We ran r2SCAN+rVV10 on the reaction [C7H8N]* + MoCl5 → Cl* + [C7H8N]MoCl4* at a full inhibitor layer of p-toluidine (bound by toluidine → C7H8N* + ½ H2; 5.6 per nm²), less one molecule per cell, on clean TiN(100) (1.78 nm² cell) (remark: not checked against measurements) and found that its reaction energy (from the separated reactants to the separated products) is 0.87 eV.

We ran ωB97M-V//r2SCAN+rVV10 on the reaction Hf(NMe2)4 → HfC8H24N4(H)* (in which the surface's O-H bond parts, with what it took from the surface in brackets; Hf(NMe2)4 = tetrakis(dimethylamido)hafnium) at a full inhibitor layer of pinacolborane (bound by HBpin + H* → BC6H12O2* + H2; 3.3 per nm²), less one molecule per cell, on a-HfO2 slab with 6.7 surface OH per nm² (1.19 nm² cell) (remark: not checked against measurements; one patch of a glass that a learned potential made) and found that its reaction energy (from the separated reactants to the adsorbed products) is -0.71 eV.

We ran transition-state theory on rev-vdW-DF2//r2SCAN+rVV10 on the reaction WF6 → WF5* + F* at a full inhibitor layer of acetic acid (bound by AcOH → C2H3O2* + ½ H2; 7.4 per nm²), less one molecule per cell, on clean W(110) (1.48 nm² cell, gas at 10 Pa) (remark: not checked against measurements; from a constrained structure, not a true saddle; the adsorbed precursor is ionized, so this holds only at about one per cell; the inhibitors move aside, over an unknown barrier; with estimated vibrations) and found that its Arrhenius activation energy of the reaction from the adsorbed state (400 °C) is 2.45 eV, its log10 of the rate constant of the reaction from the adsorbed state in s⁻¹ (400 °C) is -7.3 and its log10 of the forward rate per site in s⁻¹, ignoring the reverse reaction (400 °C) is -12.4.

When H2O adsorbed on a full inhibitor layer of diethyl sulfide (bound by Et2S → C2H5S* + C2H5*; 2.5 per nm²) on clean Ru(0001) (1.57 nm² cell, gas at 10 Pa) is calculated with transition-state theory on r2SCAN+rVV10 (remark: this method missed its lab check on layers' densities and losses; the reference surface relaxed to a lower form), the log10 of the equilibrium fractional coverage by the intact molecule, ignoring reactions (250 °C) is -7.0.

We ran transition-state theory on optB88-vdW//r2SCAN+rVV10 on H2 adsorbed on amorphous SiO2 with 4.1 OH per nm², carrying the product of O-H* + Ru(EtCp)(NC4H4) → O-Ru(EtCp)* + pyrrole (1.45 nm² cell, gas at 10 Pa) (remark: not checked against measurements; one patch of a glass that a learned potential made; the precursor's own reaction is doubtful; the slab has a lower form) and found that its log10 of the equilibrium fractional coverage by the intact molecule, ignoring reactions (250 °C) is -7.6.